Calculated properties

PBEsol gives TlBPAs [R3m] a formation energy of 0.35 eV per atom. PBE gives HfNbCN [P3m1] (remark: doubtful: it includes the strain energy of another functional's geometry) a formation energy of -1.05 eV per atom. rSCAN gives In2Ga2PSbAs2 [C2] (remark: doubtful: it includes the strain energy of another functional's geometry) a formation energy of -0.35 eV per atom. PBE predicts that ordered SnSe0.5Te1.5 [P3m1] (remark: doubtful: it includes the strain energy of another functional's geometry) has a formation energy of -0.04 eV per atom.